Calculated properties

rock-salt YBi in Fm-3m by PBE => density 7.79 g/cm3, decomposition energy ΔEd (compound minus competing phases) -229 meV atom⁻¹, atomisation energy per atom 4.28 eV per atom, DOS at EF 0.148 per eV per atom
LiSr2CoN2 in P42/mnm by r²SCAN => density 4.21 g/cm3, decomposition energy ΔEd (compound minus competing phases) -43 meV atom⁻¹, atomisation energy per atom 3.90 eV per atom
NaCa2LaS4 in Cmmm by r2SCAN+rVV10 => density 3.21 g/cm3, decomposition energy ΔEd (compound minus competing phases) 14 meV atom⁻¹, atomisation energy per atom 5.06 eV per atom
K2PdBr4 in P4/mmm by r2SCAN+rVV10 => density 3.67 g/cm3, decomposition energy ΔEd (compound minus competing phases) -18 meV atom⁻¹, atomisation energy per atom 3.07 eV per atom; vs experiment: density 3.559 g/cm³
Cs2LiCo(CN)6 in Fm-3m by r²SCAN => density 2.83 g/cm3, decomposition energy ΔEd (compound minus competing phases) 49 meV atom⁻¹, atomisation energy per atom 5.39 eV per atom
Ti6Sn2N in P-3m1 by r²SCAN => density 6.17 g/cm3, decomposition energy ΔEd (compound minus competing phases) -14 meV atom⁻¹, atomisation energy per atom 5.14 eV per atom, DOS at EF 0.78 per eV per atom
NbFeSi in Pnma by PBEsol => density 7.44 g/cm3, DOS at EF 0.84 per eV per atom
Hf5Sn2S12 in C2/m by r2SCAN+rVV10 => density 5.63 g/cm3, decomposition energy ΔEd (compound minus competing phases) 23 meV atom⁻¹
NiZr2S4 in P-3m1 by r2SCAN+rVV10 => density 4.60 g/cm3, decomposition energy ΔEd (compound minus competing phases) 8 meV atom⁻¹, atomisation energy per atom 5.74 eV per atom, DOS at EF 0.02 per eV per atom
AlVO4 in I41md by r2SCAN+rVV10 => density 4.26 g/cm3, decomposition energy ΔEd (compound minus competing phases) 65 meV atom⁻¹, atomisation energy per atom 6.17 eV per atom
Rb2Cu2TiSe4 in P42/mcm by PBE => density 4.59 g/cm3, decomposition energy ΔEd (compound minus competing phases) -148 meV atom⁻¹, atomisation energy per atom 3.67 eV per atom
LiMn6Ga2Ge4 in P6/mmm by PBE => density 6.81 g/cm3, decomposition energy ΔEd (compound minus competing phases) 21 meV atom⁻¹, atomisation energy per atom 3.61 eV per atom, DOS at EF 0.52 per eV per atom
Cs2CoCl5 in P4/mmm by r2SCAN+U+rVV10 => density 3.31 g/cm3, decomposition energy ΔEd (compound minus competing phases) 55 meV atom⁻¹
TiVO4 in Cm by r2SCAN+rVV10 => density 4.04 g/cm3, decomposition energy ΔEd (compound minus competing phases) 42 meV atom⁻¹, atomisation energy per atom 6.53 eV per atom
KHg2TaF6 in Fm-3m by r²SCAN => density 5.82 g/cm3, decomposition energy ΔEd (compound minus competing phases) 81 meV atom⁻¹, atomisation energy per atom 4.23 eV per atom
Y3O4Cl in Cmcm by r²SCAN => density 4.48 g/cm3, decomposition energy ΔEd (compound minus competing phases) 13 meV atom⁻¹, atomisation energy per atom 6.83 eV per atom